Simulation summary

## Cd2PbGeP4 [I-4]
HSEsol results
computed band-gap energy: 0.78 eV

## TiNi3Zn2(10-10) surface [P-3m1, #164], d_slab = 10.6 Å
HSE06 results
computed band-gap energy: 0.00 eV